Simulation summary

Compound	Space group	Functional	Result
Cs2MgMnF6	P4/mmm	HSE06	largest local moment 4.31 Bohr magnetons; magnetization 0.00 T; lowest energy among non-FM spin configurations, referenced to FM -8 meV per magnetic atom
LiTaN2	P3m1	r2SCAN	calculated Eg 1.92 eV
Sr2CoO3F	I4mm	r²SCAN+rVV10	magnetization M 0.00 μ_B/atom
Mg2Rh	I4/mmm	PBE	calculated density 4.84 g/cc; formation energy ΔEcp relative to the most competing phases -23 meV/atom; E_coh per atom 3.31 eV per atom; Fermi-level density of states 0.33 per eV per atom
Co3Ni2Be5	P4/mmm	r2SCAN	compression modulus 206 GPa
NaLa(O2)2	I41/a	r2SCAN	magnetization M 0.00 μ_B/atom
Fe3Al2B2	Cmmm	r2SCAN	volume per atom 10.0 A^3/atom
beryllium silicon nitride	P3m1	r2SCAN	calculated Eg 3.46 eV
CuTa3S6	P6322	r²SCAN+rVV10	magnetization M 0.00 μ_B/atom
Ta6W2Ir	R-3	r2SCAN	volume per atom 16.9 A^3/atom
CsLiSnSe2	Pnma	HSE06	calculated smallest direct band-gap energy Eg,dir 1.12 eV
BaMgTaN3	Imm2	r2SCAN	formation energy ΔEcp relative to the most competing phases 32 meV/atom